We ran EAM (force field) on the (111) facet of Co3Au (space group #221) (6.3 Å thick) and found that its surface energy is 1.6 J/m².
When the (10-10) facet of delta′-NbN (7.7 Å thick) is calculated with DFT-PBEsol, the surface energy is 2.5 J/m².